First-principles data

Within HSE, missing O atom near the interface of amorphous ZrO2 with amorphous SiO2 (at a depth of 3.1 Å in amorphous SiO2 from interface 1, 2-fold coordinated by Si) (remark: one site in one model) is found to have a total spin moment in charge state 0 of 0.00 μ_B and a shortest Si···Si separation across the vacancy, charge state 0 of 2.58 angstrom.

Within r2SCAN+rVV10, H2 adsorbed on a full inhibitor layer of 3-hexyne (bound by hexyne → C6H9* + ½ H2; 3.4 per nm²) on clean tungsten (110) surface (1.48 nm² supercell) is found to have a μ_cell(after adsorption) − μ_cell(before adsorption), positive for the positive end outward of 0.02 e Å, a work function change upon adsorption of -0.03 eV, a zero-point energy correction to the adsorption energy of 0.12 eV and an entropy of adsorption in the harmonic approximation at 250 °C and 1 bar of -115 J/(mol K).

Within r²SCAN, polar orthorhombic (Pca21) HfO2 with N on 3.12% of the anion sites and F on 3.12% of the anion sites (no external stress, supercell composition Hf32O60N2F2) (remark: not checked against measurements) is found to have a lattice constant a of 5.248 angstrom, a lattice constant b of 5.037 angstrom and a c-axis lattice constant of 5.075 angstrom.

The reaction Y(acac)3* → Y vacancy + Y(acac)3(g) at a top Y atom (originally bonded to 8 F) on (010) surface of YF3 (1.66 nm² surface cell) was studied in rev-vdW-DF2//r2SCAN+rVV10 (remark: not checked against measurements; a state may be metastable), where its desorption energy of the etching product equals 3.61 eV.

A Si atom (bonded to 4 N at 1.72 to 1.84 Å; 1.3 Å into the amorphous Si3N4 from the interface at the N face (000-1) of Al0.25Ga0.75N) in a stack of Al0.25Ga0.75N with Si3N4 films on its polar faces was studied in HSE (remark: one small model of the interface), where its ground-state intrinsic atomic orbital (IAO) charge on the silicon atom equals 1.45 e.

Within rev-vdW-DF2, SiH3SiH2 adsorbed on Mo(110) precovered with 10.7 F per nm² (1.12 nm² cell) (remark: the layer rearranges into a higher form than its reference, and a lower one may exist; the layer has a lower arrangement that the search missed) is found to have a net charge of the adsorbed species by Bader analysis of -0.29 e, a work function shift upon adsorption of -0.21 eV and a top harmonic vibrational frequency of the adsorbed species of 2189 cm-1.

Within r2SCAN+rVV10, a free-standing (110) film of 12 cation layers cut from anatase (I41/amd) TiO2 (bare) (remark: not checked against measurements) is found to have a mean Bader charge of the cations in cation layer 1, counted inward from the surface and averaged over the two faces of 2.21 e, a mean Bader charge of the cations in cation layer 2, counted inward from the surface and averaged over the two faces of 2.28 e, a mean Bader charge of the cations in cation layer 3, counted inward from the surface and averaged over the two faces of 2.35 e, a mean Bader charge of the cations in cation layer 4, counted inward from the surface and averaged over the two faces of 2.35 e, a mean Bader charge of the cations in cation layer 5, counted inward from the surface and averaged over the two faces of 2.36 e and a mean Bader charge of the cations in cation layer 6, counted inward from the surface and averaged over the two faces of 2.35 e.

Within LC-ωPBE-D3(BJ)/SMD//B3LYP-D4, the aqueous cleavage of the Si-N bond of SiF3-NHSiH3 (a cluster model of silicon nitride) by H2SO4 (3 further explicit waters, etchant at 1 mol/L, its parts already together, associative path) (remark: this method missed its lab check; rough, as its top isn't a saddle; ωB97M-V's Si-N barriers are far below those from measured etch rates) is found to have a ΔG‡ at 25 °C (maximum rise in G from the reactants or any prior on- or off-path minimum) of 55.6 kJ mol⁻¹ and a base-10 logarithm of the per-bond Eyring rate in s⁻¹ at 25 °C and a pre-associated etchant concentration of 1 mol L⁻¹ of 3.1.